Simulation summary

[LAK] Ba2Au4InSi3 (space group P-4m2, no. 115): formation enthalpy = -0.4 eV per atom
[r²SCAN] HfZrCu2Ga2 (space group P-6m2, no. 187), P-6m2-type order, 25% pairs of dissimilar atoms: N(E) within ~0.4 eV of E_F = 0.467 states/eV per atom
[PET-OMAD-S (machine-learned potential)] GaAl5SbAs5 (space group Pmm2, no. 25), sheared by +3% between the [100] and [010] axes: E_strain = 1.614 meV per atom, shear stress τ = 0.715 GPa
[r²SCAN] CaLaY2Te4 (space group P2/m, no. 10), ε_[001] = -0.8%, uniaxial: d_max from Y to its first coordination shell = 3.128 Å, average transverse strain = 0.286 %
[r2SCAN+rVV10+SOC] In7GaN5Sb3 (space group R3m): N(E) within ~0.4 eV of E_F = 0.207 states/eV per atom
[PBEsol] MgZn3Po4 (space group P-43m, no. 215): longitudinal wave velocity of the polycrystalline aggregate = 2.928 km/s, speed of sound (shear waves, polycrystal) = 1.458 km/s, Debye temperature from elastic wave velocities = 152.8 K
[vdW-DF-C09] CoSnTe (space group P2_1/c, no. 14) (remark: doubtful: the gap is so narrow that the bands may be crossed or inverted): theoretical energy gap = 0.0 eV
[r²SCAN] Al2SbBi (space group R-3m, no. 166): incompressibility = 59 GPa
[r2SCAN+D3(BJ)] C24H16S2 (space group P2_1/c, no. 14), under 2 GPa: conduction-band effective mass = 2.06 m_e
[PBEsol] TaTiW2 (space group P4/mmm, no. 123): mean atomic volume = 16 Å³ per atom
[PBEsol] Co4Ni (space group Immm), +2% biaxial strain in the (100) plane, other dimensions held (remark: doubtful): E_strain = 13.47 meV per atom
[HSE06] SnCd2STe2 (space group P-3m1) (remark: doubtful: it includes the strain energy of another functional's geometry): formation enthalpy = -0.4 eV per atom
[LAK] CdTa2Mo (space group P4/mmm, no. 123), constrained to the CdZr2Mo lattice: N(E) within ~0.2 eV of E_F = 0.445 states/eV per atom
[vdW-DF-cx] LiAlSe2 (space group R3m): conduction-band effective mass = 0.18 m_e
[rMS-RPBEl] Ir2PdSi2 (space group P4/mbm, no. 127), constrained to the Co2PdSi2 lattice: N(E) within ~0.2 eV of E_F = 0.272 states/eV per atom
[SCAN0] Ba3MoO6 (space group C2/m), +2.25% shear strain between [100] and [010]: theoretical energy gap = 4.4 eV
[LDA] Al7P6Sb (space group Cm, no. 8), ε_[010] = +0.75%, uniaxial: theoretical energy gap = 0.6 eV
[r²SCAN] MoIr3 (space group Cmcm, no. 63): formation enthalpy = -0.4 eV per atom
[PBEsol+DMFT] TiLiAu (space group I4mm, no. 107), constrained to the TiPdAu lattice: theoretical energy gap = 0.0 eV
[SevenNet-l3i5 (machine-learned potential)] Sc2MnCuGe4 (space group Amm2): incompressibility = 89 GPa
[rev-vdW-DF2] Mn2GeBr6 (space group P-31m, no. 162) (remark: doubtful): conduction-band effective mass = 4.17 m_e
[r²SCAN] Ga4AlSb5 (space group Cm, no. 8), (11-20)-plane biaxial strain: +0.8%: E_strain = 1.253 meV per atom, avg. in-plane stress (+ = tension) = 0.922 GPa
[v2-sregTM] TaWIr3Co3 (space group Amm2, no. 38), under 20 GPa: N(E) within ~0.2 eV of E_F = 0.492 states/eV per atom, degree of spin polarisation around E_F = 10.32 %, largest atomic spin magnetic moment = 0.841 Bohr magnetons
[r²SCAN] VW8 (space group I4/mmm): formation enthalpy = 0.0 eV per atom